DFT results

## gas-phase dissociative ionization e⁻ + AlCl2(NMe2) → AlCl(NMe2) + Cl⁺ + 2 e⁻
r²SCAN-D4//ωB97X-D3(BJ) results
remark: not checked against measurements
Eth (thermochemical, 0 K): 18.03 eV

## reaction WSCl3(g) + e⁻ → WCl3⁺(g) + S(g) + 2e⁻
PBE0-D3(BJ)//ωB97X-D3(BJ) results
remark: not checked against measurements; a ground state's spin is unsure
Eth (thermochemical, 0 K): 13.13 eV

## gas-phase dissociative electron attachment e⁻ + Ru(cod)(CO)2 → Ru(cod)(CO)⁻ + CO, cod: 1,5-cyclooctadiene
B2GP-PLYP-D3(BJ)//ωB97X-D3(BJ) results
remark: not checked against measurements
Eth (thermochemical, 0 K): 0.99 eV

## the gas-phase ion-pair formation e⁻ + Si(NEt2)(OMe)3 → Si(NEt2)(OMe)2⁺ + OCH3⁻ + e⁻
r²SCAN-D4//ωB97X-D3(BJ) results
remark: not checked against measurements
Eth (thermochemical, 0 K): 9.13 eV